Simulation summary

1. methylated amorphous SiO2 (a model of SiOCH), with 2.8 Si-CH3 and 1.4 OH per nm², reaction O-H* + Hf(NMe2)4 → O-Hf(NMe2)3* + HNMe2 (Hf(NMe2)4 = tetrakis(dimethylamido)hafnium) at a full inhibitor layer of butylphosphonic acid (bound by BuPO3H2 + OH* → PC4H10O3* + H2O; 0.7 per nm²), 1.45 nm² cell: optB88-vdW//r2SCAN+rVV10 (remark: not checked against measurements; one patch of a glass that a learned potential made; the slab may have a lower form; the top may be a constrained point on the way into the layer) transition-state energy (relative to the separated reactants) -0.63 eV
2. Mo (110), bare, reaction [CH2O]* + Mo(NtBu)2(NMe2)2 → NMe2* + [CH2O]Mo(NtBu)2(NMe2)* (Mo(NtBu)2(NMe2)2 = bis(tert-butylimido)bis(dimethylamido)molybdenum) at a full inhibitor layer of trimethoxy(propyl)silane (bound by Si(nPr)(OMe)3 → SiC5H13O2* + CH2O* + ½ H2; 2.0 per nm²), less one molecule per cell,, 1.54 nm² periodic slab model: optB88-vdW//r2SCAN+rVV10 (remark: not checked against measurements) transition-state energy (relative to the separated reactants) -0.28 eV, activation barrier (from the adsorbed state) 1.17 eV, reaction energy (from the separated reactants to the adsorbed products) -1.32 eV
3. Ru (0001), bare, reaction [C2H3N3]* + Ru(tmm)(CO)3 → [C2H3N3]Ru(tmm)(CO)2* + CO (Ru(tmm)(CO)3 = tricarbonyl(trimethylenemethane)ruthenium) at a full inhibitor layer of 1,2,4-triazole (bound by triazole → C2H3N3*; 3.8 per nm²), 1.57 nm² periodic slab model: r2SCAN+rVV10 (remark: not checked against measurements; from a constrained structure, not a true saddle) transition-state energy (relative to the separated reactants) 0.89 eV, activation barrier (from the adsorbed state) 1.62 eV
4. SiCO glass without hydrogen (carbon content 9 at.%, represented by Si42C10O64), reaction Si-C + H2O → Si-OH + H-C of one molecule with one Si-C bond, at one 2.05 Å Si–C bond selected for a low transition-state energy, attacked Si coordinated by 2 O and 2 C, leaving C by 4 Si at 100°, 101° and 113° to that bond: rev-vdW-DF2 on r2SCAN+rVV10 geometries (remark: barely checked against measurements; the glass is a bond-switching model; probably about 0.2 eV too low, to judge by coupled cluster on molecules) transition-state energy (relative to the free gas and the empty glass) 0.41 eV, activation barrier (from the molecule's lowest state beside the bond) 0.80 eV
5. a-Al2O3 slab with 7.2 surface OH per nm², reaction O-H* + MoCl5 → O-MoCl4* + HCl at a full inhibitor layer of benzenethiol (bound by PhSH + OH* → C6H5S* + H2O; 2.7 per nm²), less one molecule per cell,, 1.11 nm² periodic slab model: HSE06-D3(BJ)//r2SCAN+rVV10 (remark: not checked against measurements; its electronic state is in doubt; one patch of a glass that a learned potential made; the slab has a lower form) transition-state energy (relative to the separated reactants) -0.29 eV, activation barrier (from the adsorbed state) 1.56 eV, shift of the transition-state energy by the inhibitor (inhibited less uninhibited surface, each at its best site) 1.15 eV
6. a-HfO2 slab with 6.7 surface OH per nm², reaction Hf(NMe2)4 → HfC8H24N4(H)* (in which the surface's O-H bond parts, with what it took from the surface in brackets; Hf(NMe2)4 = tetrakis(dimethylamido)hafnium) at a full inhibitor layer of trimethoxy(propyl)silane (bound by Si(nPr)(OMe)3 + H* → SiC5H13O2* + CH4O; 2.5 per nm²), less one molecule per cell,, 1.19 nm² periodic slab model: r2SCAN+rVV10 (remark: not checked against measurements; one patch of a glass that a learned potential made) transition-state energy (relative to the separated reactants) -0.53 eV, activation barrier (from the adsorbed state) 0.40 eV, shift of the transition-state energy by the inhibitor (inhibited less uninhibited surface, each at its best site) 1.92 eV, reaction energy (from the separated reactants to the adsorbed products) -0.97 eV
7. bare TiN(100), reaction [C6H18NSi2]* + MoO2Cl2 → Cl* + [C6H18NSi2]MoO2Cl* at a full inhibitor layer of hexamethyldisilazane (bound by SiMe3(NHSiMe3) → Si2C6H18N* + ½ H2; 1.7 per nm²), 1.78 nm² cell: rev-vdW-DF2//r2SCAN+rVV10 (remark: not checked against measurements; a lower path may exist; its electronic state is in doubt; the top may be a constrained point on the way into the layer) transition-state energy (relative to the separated reactants) -0.05 eV
8. bare Co(0001), reaction Ru(C6H6)(chd) → Ru(chd)* + C6H6* (Ru(C6H6)(chd) = (benzene)(1,3-cyclohexadiene)ruthenium), 0.84 nm² cell: rev-vdW-DF2//r2SCAN+rVV10 (remark: r2SCAN+rVV10 missed its lab check on barriers; a higher saddle may lie on the way; crowded by its periodic images; the saddle may be that of another motion) transition-state energy (relative to the separated reactants) -1.37 eV
9. Pt (111), bare, reaction MoCl5 → MoCl4* + Cl* at a full inhibitor layer of bis(dimethylamino)dimethylsilane (bound by SiMe2(NMe2)2 → SiC6H17N2* + ½ H2; 1.2 per nm²), 1.67 nm² periodic slab model: optB88-vdW//r2SCAN+rVV10 (remark: not checked against measurements; its electronic state is in doubt) transition-state energy (relative to the separated reactants) -2.96 eV, activation barrier (from the adsorbed state) 0.11 eV, shift of the transition-state energy by the inhibitor (inhibited less uninhibited surface, each at its best site) -0.61 eV
10. sp²-bonded amorphous BN, reaction B-N + NH3 → B-NH2 + H-N of one molecule with one B-N bond, arithmetic mean across 3 typical bonds: r2SCAN+rVV10 (remark: barely checked against measurements; the glass is a bond-switching model; probably about 0.2 eV too low, to judge by coupled cluster on molecules; at some sites the attacked bond doesn't fully break) transition-state energy (relative to the free gas and the empty glass) 1.78 eV
11. W (110), bare, reaction [C4H11O3Si]* + Mo(CO)6 → [C4H11O3Si]Mo(CO)5* + CO at a full inhibitor layer of butyltrihydroxysilane (bound by Si(nBu)(OH)3 → SiC4H11O3* + ½ H2; 5.4 per nm²), 1.48 nm² periodic slab model: optB88-vdW//r2SCAN+rVV10 (remark: not checked against measurements; from a constrained structure, not a true saddle) transition-state energy (relative to the separated reactants) 4.01 eV, activation barrier (from the adsorbed state) 4.58 eV
12. methyl-terminated OSG (SiCOH) with Me/Si ≈ 0.67 (Si27C18O45H54 cell), reaction Si-O + H2 → Si-H + H-O of one molecule with one Si-O bond, scission of one 1.64 Å bond chosen for its low-lying transition state, with 3 O and 1 C around the attacked silicon and 2 Si subtending 127° at the leaving oxygen: PBE0-D3(BJ) on r2SCAN+rVV10 geometries (remark: barely checked against measurements; the glass is a bond-switching model; probably about 0.2 eV too low, to judge by coupled cluster on molecules) transition-state energy (relative to the free gas and the empty glass) 2.38 eV, activation barrier (from the molecule's lowest state beside the bond) 2.37 eV
13. pristine C54-TiSi2(001), reaction MoO2Cl2 → MoO2Cl* + Cl* at a full inhibitor layer of pyridine (bound by pyridine → C5H4N* + H*; 3.8 per nm²), less one molecule per cell,, 1.57 nm² periodic slab model: optB88-vdW//r2SCAN+rVV10 (remark: not checked against measurements; from a constrained structure, not a true saddle; the slab has a lower form) transition-state energy (relative to the separated reactants) -4.63 eV
14. non-crystalline Si3N4 with 4.3 surface NH2 and 4.3 surface NH per square nanometer, reaction N-H* + RuCp2 → N-Ru(C5H5)* + CpH (RuCp2 = bis(cyclopentadienyl)ruthenium) at a full inhibitor layer of acetic acid (bound by AcOH + NH2* → C2H3O2* + NH3; 4.3 per nm²), 1.16 nm² periodic slab model: optB88-vdW//r2SCAN+rVV10 (remark: not checked against measurements; its edge-sharing tetrahedra may be unusually reactive; one patch of a glass that a learned potential made; the slab has a lower form) transition-state energy (relative to the separated reactants) 2.39 eV, activation barrier (from the adsorbed state) 3.33 eV, shift of the transition-state energy by the inhibitor (inhibited less uninhibited surface, each at its best site) 0.92 eV, reaction energy (from the separated reactants to the adsorbed products) 1.33 eV, reaction energy (from the separated reactants to the separated products) 2.60 eV
15. amorphous hydrogenated silicon-rich nitride (SiN:H) with 13 atomic percent hydrogen (simulation cell Si52N56H16), reaction Si-H + H2O → Si-OH + H2 of one molecule with one Si-H bond, at one 1.49 Å bond picked for a low transition state, with the attacked Si bonded to 1 H, 2 N and 1 Si, and the leaving H to 1 Si: rev-vdW-DF2 on r2SCAN+rVV10 geometries (remark: barely checked against measurements; the glass is a bond-switching model; probably about 0.2 eV too low, to judge by coupled cluster on molecules) transition-state energy (relative to the free gas and the empty glass) 0.70 eV, activation barrier (from the molecule's lowest state beside the bond) 0.69 eV
16. a-TiO2 slab with 4.1 surface OH per nm², reaction O-H* + MoCl5 → O-MoCl4* + HCl at a full inhibitor layer of trimethoxy(propyl)silane (bound by Si(nPr)(OMe)3 + H* → SiC5H13O2* + CH4O; 2.0 per nm²), 1.46 nm² periodic slab model: optB88-vdW//r2SCAN+rVV10 (remark: not checked against measurements; from a constrained structure, not a true saddle; one patch of a glass that a learned potential made) transition-state energy (relative to the separated reactants) -0.17 eV, activation barrier (from the adsorbed state) 0.80 eV, shift of the transition-state energy by the inhibitor (inhibited less uninhibited surface, each at its best site) 0.73 eV